Computed values

O-modified Ru(0001) (7.9 O nm⁻² added to the bare surface), recoil ejection of Ru from the surface, 0 K, 0.76 nm² cell, one trajectory: Ru kicked outward along the normal with 11.2 eV, 9 Ru-Ru and 2 Ru-O bonds to the surface, 1.16 Å below the topmost atom by r2SCAN molecular dynamics => restoring force on Ru at 118.82 fs 1.89 eV/Å, restoring force on Ru at 154.82 fs 0.58 eV/Å, restoring force on Ru at 208.81 fs 0.19 eV/Å